DFT results

Q: What does r2SCAN meta-GGA give for Ag<sub>3</sub>O (space group P-31m)?
A: The net spin moment is 0.0 μB/atom.

Task: estimate the r2SCAN meta-GGA result for Na4Hf5O12 (space group P-3m1).
Answer: net spin moment 0.0 μB/atom

Q: What does r2SCAN meta-GGA give for Mo<sub>3</sub>Al<sub>2</sub>Si<sub>4</sub> (space group C222)?
A: The net spin moment is 0.0 μB/atom.

Task: estimate the r2SCAN+rVV10 result for Cu2ZnSiSe2S2 (space group C2).
Answer: net spin moment 0.0 μB/atom

Task: estimate the r2SCAN meta-GGA result for Sr<sub>4</sub>V<sub>4</sub>O<sub>11</sub> (space group C2/m).
Answer: net spin moment 0.0 μB/atom

Task: estimate the revTPSS result for MgCoNi (space group Imma) (remark: the magnetic order is undecided).
Answer: net spin moment 0.6 μB/atom

Q: What does r2SCAN+rVV10 give for KTiPSe<sub>5</sub> (space group C2/m)?
A: The net spin moment is 0.0 μB/atom.

Q: What does r2SCAN+rVV10 give for YBeBi (space group Cmcm)?
A: The net spin moment is 0.0 μB/atom.

Task: estimate the r2SCAN meta-GGA result for Cd<sub>4</sub>Ge<sub>2</sub>O<sub>7</sub>(O<sub>3</sub>) (space group Imm2).
Answer: net spin moment 0.0 μB/atom

Task: estimate the r2SCAN meta-GGA result for Y<sub>3</sub>Ni<sub>6</sub>Zn<sub>2</sub> (space group Im-3m).
Answer: net spin moment 0.0 μB/atom

Task: estimate the r2SCAN meta-GGA result for SrGe<sub>4</sub>O<sub>9</sub> (space group P321).
Answer: net spin moment 0.0 μB/atom

Q: What does HSE06 hybrid DFT give for M-fergusonite PrNbO<sub>4</sub> (remark: 4f moments left out)?
A: The net spin moment is 0.0 μB/atom.

Task: estimate the r2SCAN meta-GGA result for fluorite-type PtAl<sub>2</sub> (space group Fm-3m).
Answer: net spin moment 0.0 μB/atom

Task: estimate the r2SCAN0 result for Dy3TaO7 (space group C2221) (remark: 4f moments left out).
Answer: net spin moment 0.0 μB/atom

Q: What does r2SCAN meta-GGA give for Ni<sub>5</sub>GeAs (space group P4/mmm)?
A: The net spin moment is 0.0 μB/atom.

Q: What does r2SCANh give for defect chalcopyrite ZnGa<sub>2</sub>S<sub>4</sub>?
A: The net spin moment is 0.0 μB/atom.

Task: estimate the r2SCAN+rVV10 result for Ir<sub>3</sub>S<sub>8</sub> (space group R-3).
Answer: net spin moment 0.0 μB/atom

Task: estimate the r2SCAN meta-GGA result for Ni<sub>4</sub>BeZn<sub>3</sub> (space group P4/mmm).
Answer: net spin moment 0.0 μB/atom

Q: What does r2SCAN meta-GGA give for SrZrGe<sub>2</sub>O<sub>7</sub> (space group C2)?
A: The net spin moment is 0.0 μB/atom.

Q: What does r2SCAN meta-GGA give for PdAg2S (space group Cmcm)?
A: The net spin moment is 0.0 μB/atom.

Task: estimate the r2SCAN meta-GGA result for BaPdSi (space group P2<sub>1</sub>3).
Answer: net spin moment 0.0 μB/atom

Q: What does r2SCAN meta-GGA give for NaCd<sub>3</sub>O<sub>4</sub> (space group Cmmm)?
A: The net spin moment is 0.1 μB/atom.

Q: What does DFT-LDA give for K<sub>2</sub>ZrGe<sub>2</sub>O<sub>7</sub> (space group C2/c)?
A: The net spin moment is 0.0 μB/atom.

Task: estimate the r2SCAN+rVV10 result for LiCu<sub>2</sub>O<sub>2</sub> (space group Pnma).
Answer: net spin moment 0.0 μB/atom

Q: What does r2SCAN meta-GGA give for V<sub>2</sub>FeB<sub>2</sub> (space group P4/mbm)?
A: The net spin moment is 0.0 μB/atom.

Task: estimate the HSEsol result for PbZrO4 (space group I41/a).
Answer: net spin moment 0.0 μB/atom

Q: What does HSE06 hybrid DFT give for LiSnI3 (space group Cmc21)?
A: The net spin moment is 0.0 μB/atom.

Task: estimate the r2SCAN+rVV10 result for Hg2ZnTe3 (space group Cc).
Answer: net spin moment 0.0 μB/atom

Task: estimate the r2SCAN+rVV10 result for KTiNbO5 (space group Pnma).
Answer: net spin moment 0.0 μB/atom

Task: estimate the r2SCAN meta-GGA result for CaNiSn2 (space group Cmcm).
Answer: net spin moment 0.0 μB/atom

Q: What does HSE06 hybrid DFT give for Pb<sub>3</sub>GeO<sub>5</sub> (space group P2<sub>1</sub>)?
A: The net spin moment is 0.0 μB/atom.

Task: estimate the r2SCANh result for Ga2GeSe (space group I-42d).
Answer: net spin moment 0.0 μB/atom